Computed values

Task: estimate the PBE+D3(BJ) result for a neutral S vacancy (site 4 of 4) in TaW3S8 in Pmm2 (24-atom cell, from the pure elements).
Answer: defect formation enthalpy ΔH$_{f}$ 3.67 eV